First-principles data

SiO2(101) surface (α-cristobalite) bearing 4.9 OH/nm² as single silanols, reaction O-BCl2* + H2O → O-BCl(OH)* + HCl (co-reactant's ligand exchange; following O-H* + BCl3 → O-BCl2* + HCl; the grafted B is bonded to one O of the surface), 1.63 nm² cell by r2SCAN+rVV10 -> Bader charge of the reacting B atom at the transition state 2.30 e, Bader charge of the reacting Cl atom at the transition state -0.64 e
Mo(110) surface, no adsorbates or surface termination groups, reaction BCl3 → BCl2* + Cl* (dissociative adsorption), 1.12 nm² cell by r2SCAN+rVV10 -> Bader charge of the reacting B atom at the transition state 0.94 e, Bader charge of the reacting Cl atom at the transition state -0.58 e
bare W(110), reaction BCl3 → BCl2* + Cl* (dissociative adsorption), 1.13 nm² cell by r2SCAN+rVV10 -> Bader charge of the reacting B atom at the transition state 0.85 e, Bader charge of the reacting Cl atom at the transition state -0.55 e
GaN(0001) surface with spectator H adatoms away from the reaction site, reaction NH3(g) + CH3* → NH2* + CH4(g) (exchange with a surface group; the molecule's H atom bonds to the surface group's C atom, and the rest of the molecule stays on the surface) at a surface B atom next to Ga, H on three top atoms in four, a neighbouring Ga bears H, 1.05 nm² cell by r2SCAN+rVV10 -> Bader charge of the reacting B atom at the transition state 2.13 e, Bader charge of the reacting C atom at the transition state -0.42 e, Bader charge of the reacting N atom at the transition state -1.25 e, Bader charge of the reacting H atom at the transition state 0.37 e